According to DFT-PBE, a neutral Si monovacancy in MoWSi2 in P-6m2 (36-atom cell) has a mean radial shift ⟨Δr⟩ of the defect's first neighbours (negative if inward) of -0.013 Å and a largest displacement of a host atom of 0.100 Å.